CoCu (P3m1), +0.5% biaxial strain in the (0001) plane
functional: GGA-PBE
strain component in the direction normal to (0001): -0.298 %

L10 PdPt (P4/mmm, No. 123), ε$_{biax}$ = -0.5% in the (001) plane
functional: rVV10
volume per atom: 15.9 Å3/atom

Ta$_2$CaSrO$_6$ (Imm2, No. 44), ε$_{biax}$ = -1.2% in the (001) plane
functional: LDA
density of electronic states g(E) within roughly 0.2 eV on either side of the Fermi level: 0.269 states/eV per atom

LaInGa (P-6m2), on the lattice of LaHgGa
functional: GGA-PBEsol
average nearest-neighbor distance ⟨d$_{NN}$⟩: 2.907 Å
mean distance d$_{avg}$ of the 3 nearest atoms from the In site: 2.703 Å